With GGA-PBEsol, we obtain for Hf$_4$PtCd(100) surface (C2/m, No. 12) (22.6 Å thin film) a γ$_{surf}$ of 2.71 J m⁻².

Calculations on TlInTe$_5$ (I$\bar{4}$, No. 82) with SCAN yield a formation energy per atom of -0.16 eV per atom.

Calculations on ordered Sc$_{0.25}$Al$_{0.75}$N(010) surface (Cm, No. 8) (4.8 Å thin film) with DFT-LDA yield a computed bandgap of 1.92 eV.

With GGA-PBEsol, we obtain for LiGaO$_2$(001) surface (P4$_1$2$_1$2, No. 92) (8.0 Å thin film) an ionization potential of 6.38 eV.